NaLi7O4 (sodium lithium oxide) (Cm), +1% biaxial strain in the (010) plane by SevenNet-l3i5+D3(BJ) (machine-learned potential) → cell volume per atom 8.8 Å³/atom
dinickel germanide (Pnma), +2.25% shear strain between [010] and [001] by DFT-PBE (remark: doubtful: the average over energy may be far from the value at the Fermi level itself, and can even change the other way) → DOS near EF (about ±0.4 eV) 0.490 states/eV per atom